First-principles data

Compound; Space group; Functional; ΔEf [eV per atom]
triclinic CsCa₈Ga₈GeTa₃Si₆O₄₂; P1; r2SCANh; -2.85